| Formula | System | Method | Remark | Mean bond distance around Na [Å] | Minimum Na bond distance d_min [Å] | Effective coordination number (ECoN) of Na | Greatest distance of any Na atom from its ideal site [Å] | Mean bond distance around Ta [Å] | Minimum Ta bond distance d_min [Å] |
|---|---|---|---|---|---|---|---|---|---|
| perovskite phase of NaTaO3 | (001) epitaxial film at a biaxial misfit strain of +2%, P1 phase | r2SCAN+rVV10 | not checked against measurements | 2.599 | 2.379 | 8.5 | 0.18 | 1.986 | 1.939 |